Calculated properties

atomic O adsorbed on Rh(211) precovered with 9.4 CO per nm², 1.07 nm² cell | rev-vdW-DF2 | net atoms-in-molecules (AIM) charge of the adsorbate: -0.70 e | ΔΦ_ads: 0.10 eV | highest harmonic wavenumber of the adsorbate: 494 cm-1
H adatom on Cp-covered Mo(321) (2.4 Cp nm⁻²), supercell area of 1.67 nm² | rev-vdW-DF2 (remark: the layer has a lower arrangement that the search missed) | net atoms-in-molecules (AIM) charge of the adsorbate: -0.46 e | ΔΦ_ads: 0.00 eV | highest harmonic wavenumber of the adsorbate: 1164 cm-1
adsorbed N atom on PF3-precovered Ru(0001), PF3 precoverage 2.9 × 10¹⁴ cm⁻², supercell area of 1.02 nm² | rev-vdW-DF2 | net atoms-in-molecules (AIM) charge of the adsorbate: -0.84 e | ΔΦ_ads: 0.03 eV | highest harmonic wavenumber of the adsorbate: 545 cm-1